Simulation summary

Within DFT (r2SCAN), rhombohedral Au3InO6 [R-3] is found to have a shear modulus of elasticity of 57 GPa and a tensile modulus of 153 GPa.
Within DFT-PBEsol, tetragonal YCo2Si2 [I4/mmm] is found to have a shear modulus of elasticity of 102 GPa and a tensile modulus of 253 GPa.